formula; space group; functional; result
Na2CdTiO4; I-4; r²SCAN; hole mass (harmonic mean over directions) 2.892 m_e
La2Ga2O2Se3S; Pmc21; GGA-PBEsol; volume 19.3 Å³/atom